[DFT (r2SCAN)] Mn3Rh4Si (space group I4/mmm): fractional change in magnetic moment per fractional change in volume = 0.40, hydrostatic bulk modulus = 195 GPa
[DFT (r2SCAN)] Au₂La₅C₂ (space group Pbam): fractional change in magnetic moment per fractional change in volume = 0.66, hydrostatic bulk modulus = 49.3 GPa
[DFT (r2SCAN)] Nb₂Lu₂O₇ (space group Fd3̄m): fractional change in magnetic moment per fractional change in volume = 1.72, hydrostatic bulk modulus = 196 GPa
[DFT (r2SCAN)] GaIn₂Sr₃Ba₃ (space group P6̄2m): fractional change in magnetic moment per fractional change in volume = 0.71, hydrostatic bulk modulus = 19.3 GPa
[r2SCAN+rVV10] MnRbSe₂ (space group I4̄m2): fractional change in magnetic moment per fractional change in volume = 0.33, hydrostatic bulk modulus = 32.7 GPa
[DFT (r2SCAN)] Fe₄ZrB (space group P6/mmm): fractional change in magnetic moment per fractional change in volume = 1.08, hydrostatic bulk modulus = 173 GPa
[r2SCAN+U] MnBi₂F₁₁ (space group C2/c): fractional change in magnetic moment per fractional change in volume = -0.02, hydrostatic bulk modulus = 57.1 GPa
[r2SCAN+U] VAl₄O₇ (space group Cmcm): fractional change in magnetic moment per fractional change in volume = 0.04, hydrostatic bulk modulus = 126 GPa
[DFT (r2SCAN)] MnTi₁₀Sb₅ (space group I422): fractional change in magnetic moment per fractional change in volume = 2.59, hydrostatic bulk modulus = 118 GPa
[r2SCAN+rVV10] MnSbSe₄ (space group P2/m): fractional change in magnetic moment per fractional change in volume = 0.19, hydrostatic bulk modulus = 28.6 GPa
[DFT (r2SCAN)] L12 RhMn₃ (space group Pm3̄m): fractional change in magnetic moment per fractional change in volume = 0.62, hydrostatic bulk modulus = 125 GPa
[DFT (r2SCAN)] Ir₁₂NiMn₃ (space group P4/mmm): fractional change in magnetic moment per fractional change in volume = 1.43, hydrostatic bulk modulus = 291 GPa
[DFT (r2SCAN)] ZnPt₅Fe₄ (space group P4/mmm): fractional change in magnetic moment per fractional change in volume = 0.41, hydrostatic bulk modulus = 213 GPa
[DFT (r2SCAN)] Pd₂SrO₄ (space group I4₁/a): fractional change in magnetic moment per fractional change in volume = 0.20, hydrostatic bulk modulus = 103 GPa
[DFT (r2SCAN)] Al₃Ti₄Zr₆Sb₃ (space group P6̄2m): fractional change in magnetic moment per fractional change in volume = 3.76, hydrostatic bulk modulus = 116 GPa
[DFT (r2SCAN)] AuIr₂Y₃ (space group P4/mmm): fractional change in magnetic moment per fractional change in volume = 2.26, hydrostatic bulk modulus = 118 GPa
[DFT (r2SCAN)] CuFe₃ (space group Cmmm): fractional change in magnetic moment per fractional change in volume = 0.49, hydrostatic bulk modulus = 169 GPa
[DFT (r2SCAN)] CaCoIn4 (space group Pmma): fractional change in magnetic moment per fractional change in volume = 11.2, hydrostatic bulk modulus = 57.5 GPa
[DFT (r2SCAN)] In₂Sr₅Ge (space group I4/mcm): fractional change in magnetic moment per fractional change in volume = -0.31, hydrostatic bulk modulus = 25.6 GPa
[DFT (r2SCAN)] RhNbSb (space group F4̄3m): fractional change in magnetic moment per fractional change in volume = 0.77, hydrostatic bulk modulus = 163 GPa
[DFT (r2SCAN)] Mg2Zr2Zn (space group I4/mmm): fractional change in magnetic moment per fractional change in volume = 8.31, hydrostatic bulk modulus = 68.3 GPa
[DFT (r2SCAN)] NiCuS₂ (space group Cmc2₁): fractional change in magnetic moment per fractional change in volume = 5.04, hydrostatic bulk modulus = 87.8 GPa
[r2SCAN+rVV10] In2VTe4 (space group P-3m1): fractional change in magnetic moment per fractional change in volume = 0.12, hydrostatic bulk modulus = 28.5 GPa
[DFT (r2SCAN)] Sc5Ge2 (space group C2/c): fractional change in magnetic moment per fractional change in volume = 1.56, hydrostatic bulk modulus = 73.5 GPa
[DFT (r2SCAN)] AlCo₂ (space group Cmmm): fractional change in magnetic moment per fractional change in volume = 0.70, hydrostatic bulk modulus = 185 GPa
[DFT (r2SCAN)] FeMnSi (space group P3m1): fractional change in magnetic moment per fractional change in volume = 5.82, hydrostatic bulk modulus = 178 GPa
[DFT (r2SCAN)] Ti3Cr3Si5 (space group C2/m): fractional change in magnetic moment per fractional change in volume = 12.1, hydrostatic bulk modulus = 139 GPa
[DFT (r2SCAN)] Rh₅TaTi₄ (space group P4/mmm): fractional change in magnetic moment per fractional change in volume = 3.66, hydrostatic bulk modulus = 212 GPa
[DFT (r2SCAN)] MnCu₂Se₄ (space group Imma): fractional change in magnetic moment per fractional change in volume = 0.68, hydrostatic bulk modulus = 65.9 GPa
[r2SCAN+rVV10] AlCuSr₂ (space group R3m): fractional change in magnetic moment per fractional change in volume = -2.82, hydrostatic bulk modulus = 20.8 GPa
[DFT (r2SCAN)] Ta5Nb4V (space group P4/mmm): fractional change in magnetic moment per fractional change in volume = 4.87, hydrostatic bulk modulus = 177 GPa
[DFT (r2SCAN)] AuPtV₆ (space group Pm3̄): fractional change in magnetic moment per fractional change in volume = 4.31, hydrostatic bulk modulus = 182 GPa